Simulation summary

According to HISS, an As vacancy near the interface of Al2O3 on In-terminated InAs(001) (2.0 Å into the InAs from interface 1, the upper cation-terminated (001) face of InAs against Al2O3, at a site bonded to 4 In) (remark: one site in one model; one charge is only metastable; a nearby site is lower; a lower state of another sort isn't counted; includes a wider rearrangement of the stack; the defect moves or rebonds away from this site; not converged with the cell's size; a charge may be bound only by the small cell; the same calculation in HSE06 missed its lab check) has a transition level above valence band of InAs (+1/0) of 1.33 eV.